First-principles data

DFT-r2SCAN predicts that BaMg₅Pt₂ (Immm, No. 71) has a modulus of rigidity of 22.9 GPa, an elastic modulus of 59.1 GPa, a Poisson ratio (ν) of 0.29, a volumetric mass density of 5.72 g/cm3, a bulk modulus of elasticity of 46.1 GPa and a Ranganathan–Ostoja-Starzewski anisotropy index of 0.34.
r2SCAN+rVV10 gives C₆H₈MnO₄ (C2/c, No. 15) a 2p orbital population per O atom (occupied states) of 4.8 and an occupied O 2p band center relative to the valence band maximum of -4.82 eV.
DFT-r2SCAN gives Zr₃Ru₄Al (R3̄m, No. 166) a volume of 16 Å^3/atom.
DFT-r2SCAN predicts that Ta2FeCoIr2Zn2 (P-4m2) has a magnetization M of 0.0 μB/atom.
DFT-r2SCAN predicts that Sr₂Pt₃CuSi₄ (P4̄m2, No. 115) has an average Sr Bader charge of 1.39 e, an average Pt Bader charge of -1.68 e, an average Cu Bader charge of -0.13 e and an average Si Bader charge of 0.60 e.
DFT-r2SCAN gives Sr₂Pd₂Ga (C2/c, No. 15) a Sr-site Vzz of 6.32 ×10²¹ V/m², a Sr quadrupolar asymmetry parameter ηQ of 0.95, a magnitude of the Sr quadrupole coupling constant of 46.6 MHz, a highest NQR transition frequency for Sr of 7.17 MHz, a Pd-site Vzz of 11.6 ×10²¹ V/m² and a Pd quadrupolar asymmetry parameter ηQ of 0.76.
DFT-r2SCAN predicts that Mg2CoH5 (P4/nmm) has an electron mass m* in the basal (ab) plane of 0.87 m0 and an electron m* (∥ c) of 0.46 m0.
DFT-r2SCAN predicts that V₂AuAl (P4/mmm, No. 123) (remark: metallic, and in good metals electrons carry most of the heat) has a bulk/shear modulus ratio of 3.01, a speed of sound (longitudinal) of 4.80 km/s, a shear wave velocity of 2.30 km/s, a Debye sound velocity vD of 2.59 km/s, a characteristic Debye temperature Θ of 313 K and a κph,min of 0.86 W/(m K).